crystal & method & result \\
\hline
HfZrO$_4$(001) (P2$_1$) [ferroelectric hafnia (100)] with a Ca$_3$BiN(100) (Pm-3m) overlayer & r2SCAN+rVV10 & interface separation energy 1.83 J/m2; shortest interatomic distance across the interface 1.95 angstrom; dipole potential step across the interface -1.14 eV \\
Ge(110) (Fd-3m) covered by AlInP$_2$(100) (P-4m2) [zincblende (110)] & r2SCAN+rVV10 with HSE06 band edges & valence band lineup (film measured from the substrate) -1.37 eV; conduction band lineup (film measured from the substrate) 0.149 eV \\
Fm-3m Ir(100) on Amm2 KNbO3(100), fit 2 & r2SCAN+rVV10 & shortest interatomic distance across the interface 2.07 angstrom; dipole potential step across the interface 3.24 eV \\
Al0.625Ga0.375P/GaP on GaP(001) & HSE06 + spin-orbit coupling & conduction band lineup (second layer measured from the first layer) 0.376 eV; valence band lineup (first layer measured from the second layer) -0.363 eV; calculated band gap E$_g$ of the first layer 2.21 eV; calculated band gap E$_g$ of the second layer 2.22 eV \\